formula, case, theory, remark, stable charge q for E_V ≤ E_F ≤ E_C of Si [e]
SiO₂ on Si(001), "Si dangling bond (backed by three Si, a model of the Pb1 centre) with added Cl near the interface, z = 0.7 Å into Si, with z = 0 at interface 2", HISS, one site in one model; shallow levels aren't counted; a lower structure may be missing, 0.00